Calculations on a surface Si atom (bonded to 4 Si; 2.8 Å below the surface's top heavy atom; one of 8 alike) of Si(100)-(2×1) with every dimer capped by one OH and one H, the OH groups aligned on one side of the row with HSE06 ΔSCF on r²SCAN+rVV10 geometries yield a binding energy E_b of the silicon 2p3/2 level with respect to the vacuum level on a scale anchored to one measured peak of 103.60 eV and a Si 2p3/2 binding energy shift relative to the substrate peak of -0.08 eV.